Calculated properties

* Ge3MoPd2 (Pmc2_1): r2SCAN+SOC density of states within about 0.4 eV of the Fermi level 0.293 states/eV per atom
* Al4CuPdSc2 (Amm2), Nb_{Sc} (next to 10 Al and 3 Cu), 1 in 8: DFT-r2SCAN density of states within about 0.4 eV of the Fermi level 0.372 states/eV per atom
* AlCuTi4 (P4/mmm), Vac_{Ti}^0 (next to 4 Al and 8 Ti), 24-atom cell: DFT-r2SCAN density of states within about 0.4 eV of the Fermi level 0.843 states/eV per atom
* Fe3InPbSn (Amm2): DFT-HSE06 density of states within about 0.4 eV of the Fermi level 0.363 states/eV per atom, spin polarisation near the Fermi level -18.40 %, largest spin moment on one atom 3.045 μB, energy of mixing from Fe3InSn2 and Fe3InPb2 in the P6/mmm structure 5.457 meV/atom
* Fe2O9SnSr3 (P-3), Vac_{Sr}^0 (site 2 of 2), 45-atom cell: vdW-DF-cx density of states within about 0.4 eV of the Fermi level 0.265 states/eV per atom, spin polarisation near the Fermi level -7.91 %, net spin moment of the cell 21.75 μB, largest spin moment on one atom 3.205 μB
* CoRh7Al8 (Cmmm), middle pair: r2SCAN+rVV10 density of states within about 0.4 eV of the Fermi level 0.316 states/eV per atom, interaction energy of the pair (negative for attraction) -0.014 eV
* Au4InSrZn (I-4m2): EV93 density of states within about 0.4 eV of the Fermi level 0.330 states/eV per atom
* Ag12Zn3Ga (P4/mmm), neutral C interstitial, 32-atom cell: DFT-PBEsol (remark: doubtful) density of states within about 0.4 eV of the Fermi level 0.261 states/eV per atom
* Al3Rh4Ti (P4/mmm), Vac_{Al}^0 (site 3 of 3), 32-atom cell: SOGGA density of states within about 0.4 eV of the Fermi level 0.384 states/eV per atom
* Mo3P (C2): DFT-r2SCAN density of states within about 0.4 eV of the Fermi level 0.665 states/eV per atom
* NiSiTa (R-3m), Ge_{Si}, 1 in 8: DFT-r2SCAN density of states within about 0.4 eV of the Fermi level 0.508 states/eV per atom
* Ge4InPd3Sr2 (P-4m2), Vac_{Sr}^0, 30-atom cell: DFT-r2SCAN density of states within about 0.4 eV of the Fermi level 0.441 states/eV per atom
* CO4Ti8 (P-4m2), Vac_{Ti}^0 (next to 3 O), 26-atom cell: HISS density of states within about 0.4 eV of the Fermi level 0.415 states/eV per atom
* InIr7 (Fm-3m), Vac_{Ir}^0 (next to 12 Ir), 32-atom cell: HISS density of states within about 0.4 eV of the Fermi level 0.448 states/eV per atom
* bcc Fe, Ta_{Fe}, 6.25% Ta: OFR2 density of states within about 0.4 eV of the Fermi level 0.762 states/eV per atom, spin polarisation near the Fermi level 24.81 %, net spin moment of the cell 31.56 μB, largest spin moment on one atom 2.417 μB
* ordered Sr0.25Ca0.75Pt2 (Cm): optB88-vdW density of states within about 0.4 eV of the Fermi level 0.570 states/eV per atom
* alpha-AuTi, Pb_{Ti}, 1 in 16: WC density of states within about 0.4 eV of the Fermi level 0.636 states/eV per atom
* CNbTa (P3m1): r2SCAN+SOC density of states within about 0.4 eV of the Fermi level 0.289 states/eV per atom
* S2Se3Sn6 (C2/m): DFT-PBEsol density of states within about 0.4 eV of the Fermi level 0.328 states/eV per atom
* PtSrZn (Pnma): DFT-r2SCAN density of states within about 0.4 eV of the Fermi level 0.331 states/eV per atom
* CaTl3 (Pm-3m), Vac_{Tl}^0, 32-atom cell: DFT (LDA) (remark: doubtful) density of states within about 0.4 eV of the Fermi level 0.613 states/eV per atom
* C5Hf4MoNNb (P1): DFT-PBEsol density of states within about 0.4 eV of the Fermi level 0.395 states/eV per atom, energy of mixing from Hf4NbMoN6 and Hf4NbMoC6 in the Amm2 structure 0.726 meV/atom
* SrCaRh2Ge2 (P4mm), Sc substituting for Ca, 1 in 4: r2SCAN+D3(BJ)-ATM+SOC density of states within about 0.4 eV of the Fermi level 0.539 states/eV per atom
* Al4Co2NiRh (R-3m): PBEsol+SOC density of states within about 0.4 eV of the Fermi level 0.505 states/eV per atom, largest spin moment on one atom 0.446 μB, largest orbital moment on one atom, in size 0.021 μB
* GeLaSeY (R3m), Vac_{Se}^0, 28-atom cell: r2SCAN+SOC density of states within about 0.4 eV of the Fermi level 0.294 states/eV per atom
* MoNbS3Se (Cm): TM density of states within about 0.4 eV of the Fermi level 0.409 states/eV per atom, largest spin moment on one atom 0.000 μB
* ordered In1.5Al0.5NP (P3m1), Al_{P}^0 (next to 4 In), 32-atom cell: MS-B86bl density of states within about 0.4 eV of the Fermi level 0.062 states/eV per atom
* S4V5 (I4/m), C_{S}, 1 in 12: DFT-r2SCAN density of states within about 0.4 eV of the Fermi level 0.598 states/eV per atom
* Co2ZnZr (P4/mmm), Zr_{Zn}^0, 32-atom cell: DFT-PBEsol density of states within about 0.4 eV of the Fermi level 0.404 states/eV per atom
* IrMgZn2 (I-4m2): DFT-r2SCAN density of states within about 0.4 eV of the Fermi level 0.344 states/eV per atom
* Ga2LaSc (Fm-3m), Sc_{La}^0, 32-atom cell: DFT-HSE06 density of states within about 0.4 eV of the Fermi level 0.441 states/eV per atom
* In4Mg9 (I4/m), Mg_{In}^0, 39-atom cell: v2-sregTM density of states within about 0.4 eV of the Fermi level 0.395 states/eV per atom